At the r2SCAN+rVV10 level, Br₆Cs₂NaRh (space group No. 164) shows an unsigned quadrupole coupling constant (QCC) of Br of 290 MHz and a highest Br NQR frequency of 145 MHz. According to r²SCAN, Bi₂Pd₅Sb₂ (space group No. 12) has an unsigned quadrupole coupling constant (QCC) of Sb of 105 MHz and a highest Sb NQR frequency of 28.8 MHz. According to r²SCAN, C₂ClN₂NiRb (space group No. 139) has an unsigned quadrupole coupling constant (QCC) of Cl of 16.0 MHz and a highest Cl NQR frequency of 8.00 MHz. At the r²SCAN level, Sc2Rh3Ga2 (space group C2/m) shows an unsigned quadrupole coupling constant (QCC) of Ga of 34.9 MHz and a highest Ga NQR frequency of 17.4 MHz. At the r2SCAN+U level, CsO₃PuRb (space group No. 15) shows an unsigned quadrupole coupling constant (QCC) of Rb of 18.3 MHz and a highest Rb NQR frequency of 9.13 MHz. According to r²SCAN, InGe2NbO8 (space group I-4m2) has an unsigned quadrupole coupling constant (QCC) of Nb of 38.9 MHz and a highest Nb NQR frequency of 6.48 MHz. According to r²SCAN, MnGeN2 (space group Pna21) has an unsigned quadrupole coupling constant (QCC) of Ge of 3.75 MHz and a highest Ge NQR frequency of 0.588 MHz. At the r²SCAN level, Cu2HgGeSe2S2 (space group Fmm2) shows an unsigned quadrupole coupling constant (QCC) of Ge of 4.30 MHz, a highest Ge NQR frequency of 0.715 MHz, a selenium electric field gradient (Vzz) of 25.6 ×10²¹ V/m², an electric field gradient asymmetry η at the selenium nucleus of 0.82, a sulfur electric field gradient (Vzz) of 11.2 ×10²¹ V/m² and an electric field gradient asymmetry η at the sulfur nucleus of 0.22. According to r²SCAN, MgMnS₄V (space group No. 44) has an unsigned quadrupole coupling constant (QCC) of V of 2.58 MHz and a highest V NQR frequency of 0.544 MHz. According to r²SCAN, PdSn₂Sr (space group No. 166) has an unsigned quadrupole coupling constant (QCC) of Pd of 49.1 MHz, a highest Pd NQR frequency of 14.7 MHz, a tin electric field gradient (Vzz) of -0.57 ×10²¹ V/m² and an electric field gradient asymmetry η at the tin nucleus of 0.00. According to r²SCAN, K3NaZn2Ge2 (space group Pm) has an unsigned quadrupole coupling constant (QCC) of Zn of 40.9 MHz and a highest Zn NQR frequency of 12.2 MHz. At the r²SCAN level, Sr2Mg4Au3In (space group P-4m2) shows an unsigned quadrupole coupling constant (QCC) of In of 256 MHz and a highest In NQR frequency of 42.7 MHz. At the r2SCAN+rVV10 level, C₁₈H₂BrClF₁₀ (space group No. 2) shows an unsigned quadrupole coupling constant (QCC) of Cl of 72.2 MHz and a highest Cl NQR frequency of 36.2 MHz. At the r²SCAN level, As₄CaPd₃Sr₂ (space group No. 115) shows an unsigned quadrupole coupling constant (QCC) of Ca of 0.182 MHz and a highest Ca NQR frequency of 0.039 MHz. At the r²SCAN level, CrCuHfS₄ (space group No. 74) shows an unsigned quadrupole coupling constant (QCC) of Cr of 4.18 MHz, a highest Cr NQR frequency of 2.27 MHz, a hafnium electric field gradient (Vzz) of 3.65 ×10²¹ V/m², an electric field gradient asymmetry η at the hafnium nucleus of 0.21, an unsigned quadrupole coupling constant (QCC) of Hf of 297 MHz and a highest Hf NQR frequency of 63.4 MHz. At the r²SCAN level, ThRu2 (space group Fd-3m) shows an unsigned quadrupole coupling constant (QCC) of Ru of 80.3 MHz and a highest Ru NQR frequency of 24.1 MHz.